Simulation summary

## Mn3S4 [Fd-3m]
PET-OMat-S (machine-learned potential) results
remark: not the ground state; without LO-TO splitting
highest-frequency Γ mode without LO–TO splitting: 334 1/cm

## TaWSe4 [P-3m1], +1% biaxial strain parallel to (0001), zero out-of-plane strain
DFT (LDA) results
electronic DOS in a window of about ±0.4 eV centered on the Fermi energy: 0.364 states/eV per atom

## AlBNP [P3m1]
DFT-PBEsol results
remark: doubtful
static dielectric constant: 10

## In2PSb [P4/mmm]
DFT-r2SCAN results
electronic DOS in a window of about ±0.2 eV centered on the Fermi energy: 0.552 states/eV per atom
mean magnitude of the group velocity on the Fermi surface: 7.355 10⁵ m/s

## ZnIn2GeO6 [P-6m2]
DFT (LDA) results
ΔH_f: -1.8 eV/atom

## NbTaN2 [P-3m1]
DFT-PBE results
lowest ω_opt(Γ) (< 0 if imaginary): 170.7 1/cm

## Al2PAs [R3m], +1.2% shear, axes [0001] and [1-100]
DFT-PBE results
computed E_g^dir: 2.211 eV

## CuAl3 [R-3m], (11-20) biaxial strain, ε = +1.5%
DFT-PBE results
electronic DOS in a window of about ±0.2 eV centered on the Fermi energy: 0.358 states/eV per atom
mean magnitude of the group velocity on the Fermi surface: 10.24 10⁵ m/s
elastic strain energy: 2.563 meV atom⁻¹

## spinel NiIn2S4, -2.25% strain applied along the [111] axis
DFT-PBEsol results
a: 10.34 Å
crystallographic density D_x: 5.006 g/cm3
avg. NN distance r_NN: 2.315 Å
smallest first-neighbour distance of sulfur: 2.189 Å
maximum first-shell S–neighbour separation r_max: 2.206 Å
mean ε_trans: 0.715 %
measured: unstrained NiIn2S4 (spinel, Fd-3m): a = 10.5 Å (298 K), density = 4.71 g/cm³ (298 K)

## Nb2WMoSi8 [Cmm2]
DFT-r2SCAN results
V/N: 14 Å³ per atom

## KCdSb [P4/nmm], (001) biaxial strain, ε = +3%
PBE0 results
computed band gap: 0.0 eV

## SnGeSeTe [Pm], +5.4% shear, axes [100] and [010]
HSE06@PBE results
computed E_g^dir: 0.954 eV

## Ta4WN5 [P-6m2]
DFT-r2SCAN results
V/N: 11 Å³ per atom

## Si3CGe2 [P3m1], (0001) biaxial strain, ε = +1%
DFT-PBEsol results
a: 3.679 Å
length of lattice vector c: 9.077 Å
crystallographic density D_x: 3.769 g/cm3
avg. NN distance r_NN: 2.160 Å
smallest first-neighbour distance of carbon: 1.903 Å
maximum first-shell C–neighbour separation r_max: 1.903 Å

## SiTi [Fm-3m], (001) biaxial strain, ε = -1.5%
DFT (LDA) results
electronic density of states at the Fermi level N(E_F): 0.280 states/eV per atom
mean magnitude of the group velocity on the Fermi surface: 3.417 10⁵ m/s
elastic strain energy: 7.561 meV atom⁻¹
average in-plane stress (σ_xx + σ_yy)/2 (tensile > 0): -5.414 GPa

## HfZrNb2N4 [Pmm2]
PET-MAD-S 1.6 (machine-learned potential) results
remark: without LO-TO splitting
highest-frequency Γ mode without LO–TO splitting: 668 1/cm